Simulation summary

Y₅P₄S(110) surface in I4/m, tetragonal, thickness t = 12.5 Å
functional: DFT-LDA
density of electronic states g(E) within roughly 0.2 eV on either side of the Fermi level: 0.194 states/eV per atom